Calculated properties

Within DFT-PBEsol, tetragonal KMgSb in P4/nmm, No. 129 is found to have a formation enthalpy of -0.6 eV atom⁻¹.
HfV3O9 in Cc was studied in r2SCAN+U, where its formation enthalpy equals -2.7 eV atom⁻¹.
Within DFT-r2SCAN, tetragonal Ni12Pt3Al in P4/mmm, No. 123 is found to have a formation enthalpy of -0.2 eV atom⁻¹.
orthorhombic V72Ge23AsN24 in Fmm2, No. 42 (no spin) was studied in DFT-r2SCAN, where its formation enthalpy equals -0.8 eV atom⁻¹.
Within DFT-r2SCAN, monoclinic Sc3PtGe3 in C2/m, No. 12 is found to have a formation enthalpy of -1.0 eV atom⁻¹.
Within DFT-r2SCAN, monoclinic VSi31O64 in C2, No. 5 is found to have a formation enthalpy of -3.0 eV atom⁻¹.
monoclinic Ge2Te3 in C2/c, No. 15 was studied in r2SCAN+rVV10, where its formation enthalpy equals 0.0 eV atom⁻¹.
Within r2SCAN+rVV10, monoclinic HgGeS in P21/m, No. 11 is found to have a formation enthalpy of -0.1 eV atom⁻¹.
orthorhombic SrInP in Pnma, No. 62 was studied in r2SCAN+rVV10, where its formation enthalpy equals -0.8 eV atom⁻¹.
In the lab, GaAs (F-43m) shows a formation enthalpy of -71 kJ/mol (298 K). GaAs was studied in r2SCAN+rVV10, where its formation enthalpy equals -0.4 eV atom⁻¹.
Within DFT-r2SCAN, orthorhombic YCu5Si3 in Pnma, No. 62 is found to have a formation enthalpy of -0.3 eV atom⁻¹.
Within r2SCAN+rVV10, monoclinic Sc6Te2Se in C2/m, No. 12 is found to have a formation enthalpy of -1.0 eV atom⁻¹.